DFT results

## Si3Ge (P-4m2) doped with gallium to 2.5×10²⁰ cm⁻³ (2.08% of the germanium sites), ordered alloy, periodic array of neutral dopants, at the undoped r2SCAN lattice, site symmetry -42m
r2SCAN results
remark: not checked against measurements
mean radius R_1 of the first coordination shell of Ga: 2.382 Å
Ga offset from the regular lattice position: 0.00 Å
mean NN distance d_NN of the replaced atom (undoped host): 2.396 Å

## zinc-blende-type GaN alloyed with Lu at a cation fraction of 33.3%, stress-free, one quasi-random Ga32Lu16N48 cell
r2SCAN+rVV10 results
volume/cation: 25.78 Å^3

## uncharged 180° domain wall in an SnS-type monolayer of GeS, started on a row with an upper metal, two walls per 10 cells
LDA results
remark: not checked against measurements; the wall may be at a saddle, and functionals differ widely
domain wall formation energy (< 0 when stripe domains are lower in energy): 57.02 meV/Å
wall width (from the steepest gradient between rows): 7.2 Å
maximum polar displacement between domain walls normalized to the single-domain value: 0.98

## amorphous Ga-Zn oxide (Ga:Zn = 5:1), H atom (of a hydroxyl; nearest O at 0.970 and 2.34 Å; its O has Ga at 1.89 Å (which has 5 O), Ga at 1.94 Å (3 O)) at interstitial H (charge -1; as a hydroxyl; nearest metals Ga at 2.4 Å, Ga at 2.4 Å, Zn at 2.9 Å, Ga at 2.9 Å and Ga at 3.3 Å)
HSE06 on r2SCAN geometries results
remark: such values missed their lab check, which had only other elements; a learned potential made the glass; metals trap two of the electrons, and in HSE06 such forms are almost never as stable as charge +1
C_Q(²H): 0.288 MHz
EFG asymmetry parameter η: 0.07

## wurtzite ZnO (P63mc), interstitial N, charge +3, atom: O with 1 N at 1.28 Å and 1 Zn at 2.16 Å, 1.3 Å from the defect
r2SCAN results
remark: metastable, as the same atoms form a lower defect
ground-state partial charge on oxygen from Bader analysis: -0.70 e

## polar Pca2₁ phase of Hf0.5Zr0.5O2 with 6.25 cat.% Ti, (111) film at -2% biaxial strain, one quasi-random Hf15Zr15Ti2O64 cell, single domain, axis 1 the long one and 3 along the polarization as counted from fluorite
PBEsol results
remark: not checked against measurements
effective piezoelectric coefficient d33,f of a clamped film along the film normal: -2.54 pm/V

## surface reaction CH2CNH_ads → CHCNH_ads + H_ads on single-crystal Rh(111)
r2SCAN+rVV10//rev-vdW-DF2 results
remark: not checked against measurements; the slab's lower magnetic state isn't used
surface reaction energy ΔE, each adsorbate in its own cell: 0.12 eV

## 4H-SiC (P63mc), carbon-site vacancy, 4H polytype, charge +1, spin 1/2, on the quasi-cubic site of C, about Cs symmetry, nucleus: Si with 3 C at 1.86 to 1.91 Å, 3.04 Å from the atom with the most spin
HSE06 results
site spin magnetisation (Voronoi-cell integration): 0.132 electrons
s-projected spin magnetization within the atom's PAW sphere: 0.011 electrons
PAW-sphere p spin population of the atom: 0.036 electrons
integrated d spin density inside the atomic PAW sphere: 0.008 electrons

## Al0.67Sc0.33N with 16.7% cation-site In doping in the layered-hexagonal (h-BN-type) phase, layers held planar, stress-free, one quasi-random Al24Sc16In8N48 cell
r2SCAN results
remark: not checked against measurements
a: 3.504 Å
lattice constant c: 4.432 Å

## the gas-phase dissociative electron attachment e⁻ + Ge(OH)(acac) → Ge(OH)⁻ + acac, acac: acetylacetonato
PBE0-D3(BJ)//ωB97X-D3(BJ) results
remark: not checked against measurements
thermochemical threshold E_th(0 K): 3.33 eV

## MgO (Fm-3m)
RPBE results
lattice constant a: 4.290 Å
experiment: a = 4.21 Å (face-centered cubic, single crystal)

## gas-phase reaction Ni(CH2CHCH2)Cp → Ni + cyclo[CH(CH2CHCH2)CHCHCHCH]
ωB97M(2)//PBE0-D3(BJ) results
remark: the same calculation in ωB97M-V missed its lab check on main-group barriers; the saddle lies below the separated products; the products need a change of spin
ΔH‡_298 (single step): 151.2 kJ/mol